DFT results

| Compound | Symmetry | Case | Theory | Remark | Result |
|---|---|---|---|---|---|
| ordered Si0.5Ge0.25Sn0.25 | Ama2, No. 40 | - | PET-OMAD-S (machine-learned potential) | - | θ_D from the mean sound velocity 311.4 K |
| GaH2K(001) slab | Cmcm, No. 63 | 4.5 Å thick film | DFT-PBEsol | - | specific surface energy 0.4 J/m² |
| AgFr3K2Sb2 | R-3m, No. 166 | Sn(Sb), substituted fraction x = 1/8 | BEEF-vdW | doubtful: it includes the strain energy of another functional's geometry | substitution energy E_sub 1.3 eV |
| 2H-NbSe2 | P63/mmc | Ti substituting for Nb, 1 in 8 | DFT (LDA) | - | average DOS within approximately ±0.4 eV of the Fermi level 0.734 states/eV per atom; total spin moment per cell 0.001 μB; largest local spin magnetic moment μ_spin 0.001 μB |
| P5Y(001) slab | P2_1/m, No. 11 | 15.5 Å thick film | DFT (r2SCAN) | - | specific surface energy 1.6 J/m² |
| ordered Mg0.5Zn0.5Se | Cm, No. 8 | - | DFT-PBEsol | - | hole eff. mass (directional harmonic avg.) 0.348 m_e; G_Hill 20.16 GPa; Hill Young's modulus E_H 53.98 GPa; highest Γ-point phonon frequency of the simulation cell 299.6 cm-1; Poisson's ratio (Voigt–Reuss–Hill average) 0.339; isotropic aggregate V_P 4.415 km s⁻¹ |
| MgNiO3(001) slab | Pnma, No. 62 | 4.9 Å thick film | DFT (r2SCAN) | - | ionization potential 6.3 eV |
| Y6Ge2SnSe3 | P-1 | Sb substituting for Ge, 1 in 6 | DFT (r2SCAN) | - | cell length a 4.182 Å; lattice parameter b 8.414 Å; unit cell dimension c 9.387 Å; mean distance between the dopant and its 6 nearest neighbours 3.016 Å; relative change in volume per atom 0.901 % |
| scheelite-type O4ScV(001) slab | I4_1/a, No. 88 | 5.3 Å thick film | DFT-PBEsol | - | ionization potential 7.8 eV |
| Au4In3Sb3(11-20) slab | P3m1, No. 156 | 9.1 Å thick film | DFT-PBEsol | - | average DOS within approximately ±0.2 eV of the Fermi level 0.402 states/eV per atom |
| Rb2Cd2OSe2 | C2/m | neutral Rb vacancy, 28-atom cell | hybrid DFT (HSE06) | - | computed largest energy gap near the Fermi level 2.400 eV; computed E_LUMO − E_HOMO 0.000 eV |
| ordered BaPbHf1.5Zr0.5O6 | P-4m2, No. 115 | - | MS1 | doubtful | hole eff. mass (directional harmonic avg.) 1.601 m_e |